We ran LDA on GaInTe<sub>2</sub>S (Cm) (remark: doubtful: it includes the strain energy of another functional's geometry) and found that its ΔE<sub>f</sub> is -0.33 eV per atom.